monoclinic HfO₂ (space group No. 14), W interstitial defect, net spin 1 μB at charge +3 and 0 μB at charge +2 | r²SCAN (remark: the host also self-traps holes; such values missed their lab check) | luminescence band width at 0 K for capture of a hole by the defect with charge +2: 0.46 eV